Task: estimate the r2SCAN result for a (110)-oriented surface of Cu1 Y1 [Pm-3m] (9.7 Å thick film) (remark: doubtful: it includes the strain energy of another functional's geometry).
Answer: surface energy 1.14 J/m2

Q: What does PBE+D3(BJ) give for a neutral missing gallium atom (v_Ga) in ordered Mg0.5Cd0.5Ga2O4 [F-43m] (calculated in a cell of 28 atoms) (remark: doubtful)?
A: The total spin magnetic moment of the cell is 3 μ_B.